Calculations on the point defect Te$_{O}$ in bixbyite diindium trioxide (charge +1, spin 1/2, about C1 symmetry, nucleus: Te with 1 O at 2.25 Å and 4 In at 2.55 to 3.06 Å, part of the defect and with the most spin) with DD-PBE0 on HSE06 geometries (remark: this charge is never the stable one; the isotropic part lacks core polarization) yield a ¹²⁵Te isotropic hyperfine coupling constant A$_{iso}$ of -1681 MHz and an anisotropic ¹²⁵Te hyperfine constant b (A∥ = a + 2b) of -401 MHz.